Calculated properties

## lithium lead bromide Li2PbBr4 (C2/m)
DFT (PBEsol) results
enthalpy of formation: -1.37 eV per atom

## W3Rh (Immm), on the lattice of W3Ag
r2SCAN meta-GGA results
mean NN distance: 2.699 Å
⟨d_NN⟩ (Rh site, 14-fold coordination): 2.947 Å

## rubidium silver gold telluride Rb2AgAuTe2 (P-6m2)
r2SCAN meta-GGA results
remark: without LO-TO splitting
highest-frequency Γ mode without LO–TO splitting: 139 cm⁻¹

## MgSn5 (P-62m)
PET-OMat-S (machine-learned potential) results
mean atomic volume: 26.6 Å³ per atom

## Ga4AlPN3Sb (Cm)
DFT (PBEsol) results
max. Γ phonon freq. (computed cell): 610.7 cm⁻¹

## BaWO4 (I41/amd)
DFT-LDA results
mean atomic volume: 18.2 Å³ per atom

## calcium zirconium titanium oxide CaZrTi2O7 (C2)
r2SCAN meta-GGA results
harmonic mean of the directional hole effective masses: 2.224 m_e

## Rb2AgTlI4 (P2/m), on the lattice of Rb2KTlI4
HSE06 hybrid DFT results
calculated band gap E_g: 3.81 eV

## tantalum molybdenum arsenide TaMoAs2 (Imm2)
PET-OMAD-S (machine-learned potential) results
enthalpy of formation: -0.43 eV per atom

## Ag-Sc-Zr compound AgScZr2 (Pmm2)
r2SCAN meta-GGA results
mean atomic volume: 21.7 Å³ per atom

## TeSe2 (C2)
PET-MAD-S 1.6+D3(BJ) (machine-learned potential) results
remark: doubtful: it relaxed to a cell whose proportions differ from the given one's by over 8%
mean atomic volume: 28.8 Å³ per atom

## ordered In0.5Al0.5P0.5As0.5 (R3m), biaxially strained by +3% in the (0001) plane
DD-PBE0 results
calculated smallest direct gap: 1.311 eV

## Y3TaO7 (Cmcm)
r2SCAN meta-GGA results
unit-cell edge length a: 7.405 Å
cell parameter along the b axis: 10.49 Å
lattice constant c: 7.466 Å
ρ: 6.411 g/cm³
mean NN distance: 2.090 Å

## magnesium zirconium sulfide Mg2ZrS4 (C2/m)
MACE-MPA-0 (machine-learned potential) results
K_0: 40 GPa

## ScZn3InO6 (R3m), at 8 GPa
HSE06 hybrid DFT results
calculated band gap E_g: 3.21 eV

## Ti4V2CN5 (P3m1)
DFT-LDA results
calculated band gap E_g: 0.00 eV

## In-Ir-Au compound In3IrAu2 (P4/mmm), same cell size and shape as Mg3IrAu2
DFT (PBEsol) results
remark: without LO-TO splitting
highest-frequency Γ mode without LO–TO splitting: 197 cm⁻¹

## HfTiN2 (P-3m1)
PBEsol+DMFT results
calculated band gap E_g: 0.00 eV

## Ca2HgNSb (P4/mmm)
DFT (PBEsol) results
enthalpy of formation: -0.67 eV per atom

## MgAlSiN3 (P21)
r2SCAN+rVV10 results
CBM effective mass: 0.34 m_e

## MgScIrRh (F-43m)
r2SCAN meta-GGA results
density of states within about 0.2 eV of the Fermi energy: 0.394 states/eV per atom
⟨v_F⟩: 8.113 10⁵ m/s
modulus of rigidity (Hill average): 73.55 GPa
aggregate Young's modulus Y (VRH): 190.5 GPa
elastic stiffness coefficient c11: 242.1 GPa
elastic stiffness coefficient c12: 111.1 GPa

## BaPdO3 (P63/mmc)
r2SCAN meta-GGA results
mean electronic dielectric constant ε_∞: 5.338
long-wavelength index of refraction (isotropic average): 2.310

## Ti2NbC2Si (P-6m2)
r2SCAN meta-GGA results
enthalpy of formation: -0.87 eV per atom

## ordered CoIrSb2Te0.5Se1.5 (P1)
HSE06 hybrid DFT results
max. Γ phonon freq. (computed cell): 294.4 cm⁻¹
E_mix (ref. Ir4Sb4TeSe3 and Co4Sb4TeSe3, both R3): 4.109 meV/atom

## strontium lithium hafnium selenide Sr2Li2HfSe5 (C2/m), biaxially strained by -1% in the (001) plane
HSE06 hybrid DFT results
calculated band gap E_g: 1.48 eV

## ordered SnPtS3.5Te0.5 (Cm)
PET-MAD-S 1.6 (machine-learned potential) results
enthalpy of formation: -0.48 eV per atom

## ordered In0.2Ga0.4Al0.4N (Imm2)
DFT (PBEsol) results
K_0: 181 GPa

## ScZr2 (I4/mmm)
DFT (PBEsol) results
remark: doubtful
⟨v_F⟩: 2.488 10⁵ m/s

## Rh2Sn3Pb (Fmm2), at 6 GPa
DFT (PBEsol) results
softest optical mode frequency at q = 0 (negative if unstable): 89.66 cm⁻¹

## Mg-Y-Sn compound MgYSn2 (P4/mmm), +0.75% shear deformation between [001] and [110]
DFT (PBEsol) results
remark: without LO-TO splitting
highest-frequency Γ mode without LO–TO splitting: 211 cm⁻¹

## Hf-Ag-In compound HfAgIn (P63/mmc), same cell size and shape as HfPdIn
HSE06 hybrid DFT results
calculated band gap E_g: 0.00 eV

## BaGeAs2O8 (C2/m), biaxially strained by -0.5% in the (001) plane
DFT (PBEsol) results
remark: without LO-TO splitting
highest-frequency Γ mode without LO–TO splitting: 899 cm⁻¹